Calculated properties

When a phosphorus–vacancy defect pair (P_{Si}–V_{O}) in alpha-quartz O₂Si (charge 0, spin 1/2, about C1 symmetry, nucleus: O with 1 Si at 1.62 Å and 1 P at 1.64 Å, 4.11 Å from the atom with the most spin) is calculated with r2SCAN on HSE06 geometries, the quadrupole coupling eQVzz/h of ¹⁷O is -6.39 MHz and the net spin on the atom (in its Voronoi cell) is 0.097 electrons. When titanium at the hafnium position in monoclinic HfO₂ (charge +1, spin 1/2, about C1 symmetry, nucleus: O with 3 Hf at 2.05 to 2.12 Å, 2.73 Å from the atom with the most spin) is calculated with r2SCAN on HSE06 geometries, the quadrupole coupling eQVzz/h of ¹⁷O is -0.55 MHz and the net spin on the atom (in its Voronoi cell) is 0.036 electrons. When magnesium at the aluminum position in corundum (Al₂O₃) (charge 0, spin 1/2, about C1 symmetry, nucleus: O with 3 Al at 1.84 to 1.91 Å and 1 Mg at 2.10 Å, 2.68 Å from the atom with the most spin) is calculated with r2SCAN on HSE06 geometries, the quadrupole coupling eQVzz/h of ¹⁷O is 3.22 MHz and the net spin on the atom (in its Voronoi cell) is 0.032 electrons.